Computed values

Within r2SCAN+rVV10, the band of the Si-O stretch of OH bonded to Si (mixed with the bend of OH bonded to Si; motion of the slab's own bonds; 5 modes per cell) at the reacting site before the step O-H* + RuCp2 → O-Ru(C5H5)* + CpH on alpha-cristobalite SiO2 (101) surface carrying 4.9 × 10¹⁴ single silanols/cm² (1.6 nm² cell) (remark: not checked against measurements) is found to have an absolute IR intensity A per cell (E-field perpendicular to the surface) of 370 km/mol.